Simulation summary

formula	symmetry	functional	shear modulus [GPa]	Young's modulus [GPa]
Ca4Se3	Pm-3m	r2SCAN+rVV10	31	76